First-principles data

We ran DFT (r2SCAN) on layered hexagonal (held flat) GaN with Mg on 25% of the cation sites and Ge on 25% of the cation sites (stress-free, one quasi-random Ga24Mg12Ge12N48 cell) (remark: not checked against measurements) and found that its lattice constant a is 3.365 Å and its lattice constant c is 4.551 Å. When cubic zinc-blende Al₀.₆₇Sc₀.₃₃N with 2.08% of the cations substituted by Zn and 2.08% by Ti (relaxed lattice parameters and positions (zero stress), one Al₃₀Sc₁₆TiZnN₄₈ SQS, no configurational averaging) is calculated with r2SCAN+rVV10 (remark: not checked against measurements), the lattice constant a is 4.540 Å. When rock salt Al0.75Sc0.25N with As on 2.08% of the anion sites (relaxed lattice parameters and positions (zero stress), one Al₃₆Sc₁₂N₄₇As SQS, no configurational averaging) is calculated with DFT (PBEsol) (remark: not checked against measurements), the lattice constant a is 4.202 Å. We ran DFT (PBEsol) on La/Li-substituted BaTiO₃ in the perovskite structure (1 Ba-site La and 1 Ba-site Li per 8 f.u.) (zero-stress geometry in P4mm, lowest-energy atomic arrangement found, axes chosen so that a_pc ≤ b_pc ≤ c_pc) (remark: not checked against measurements) and found that its lattice constant a is 3.925 Å, its lattice constant b is 3.925 Å, its lattice constant c is 4.039 Å, its volume per formula unit is 62.23 Å³ and its mean bond angle at the anions that join octahedra is 171.3 degrees. When perovskite (CaTiO₃)_8 containing 6 Ca-site Sr and 6 Ti-site Hf (P1, one SQS, σ_ij = 0, pseudocubic frame with a ≤ b ≤ c) is calculated with DFT (LDA) (remark: not checked against measurements), the lattice constant a is 3.959 Å, the lattice constant b is 3.968 Å, the lattice constant c is 3.998 Å and the volume per formula unit is 62.81 Å³. We ran DFT (PBEsol) on rock-salt MgO with 1 Al for Mg and 1 Li for Mg in 16 formula units (lowest arrangement found, stress-free, space group I4/mmm, pseudocubic axes a ≤ b ≤ c) (remark: not checked against measurements) and found that its lattice constant a is 4.185 Å, its lattice constant b is 4.185 Å, its lattice constant c is 4.198 Å and its volume per formula unit is 18.38 Å³. When a BaTiO₃–BaZrO₃ perovskite superlattice with (111) orientation (alternating 2 and 2 cation layers, stress-free, space group P1, pseudocubic axes with a ≤ b ≤ c) is calculated with DFT (PBEsol) (remark: not checked against measurements), the lattice constant a is 4.072 Å, the lattice constant b is 4.080 Å, the lattice constant c is 4.082 Å, the volume per formula unit is 67.82 Å³, the mean bond angle at the anions that join octahedra is 177.2 degrees and the largest deviation of a cell angle from 90° is 0.1 degrees. When cubic zinc-blende GaN with 8.33% of the cations substituted by Li and 16.7% by Si (relaxed lattice parameters and positions (zero stress), one Ga₃₆Si₈Li₄N₄₈ SQS, no configurational averaging) is calculated with DFT (r2SCAN) (remark: not checked against measurements), the lattice constant a is 4.443 Å.